First-principles data

## Mn5Si2O10 (P21/c)
r2SCAN+U results
magnetization M: 0.0 μB/atom